Calculated properties

r2SCAN meta-GGA gives ReRb3H6 (Fm-3m) a N(E) within ~0.2 eV of EF of 0.611 states/eV per atom, a spin polarisation near the Fermi level of -100 %, a second-order elastic constant C11 of 57.82 GPa, a second-order elastic constant C12 of 9.00 GPa, a second-order elastic constant C44 of -3.67 GPa and a largest single-site spin moment (m_max) of 1.926 Bohr magnetons.
HSE06 hybrid DFT gives FeAl6Ge2 (P-62m) a N(E) within ~0.2 eV of EF of 0.220 states/eV per atom, an arithmetic mean of the Voigt and Reuss shear moduli of 52.98 GPa, a modulus of elasticity (Hill average) of 133.9 GPa, a second-order elastic constant C11 of 189.8 GPa, a second-order elastic constant C12 of 75.61 GPa and a second-order elastic constant C13 of 43.49 GPa.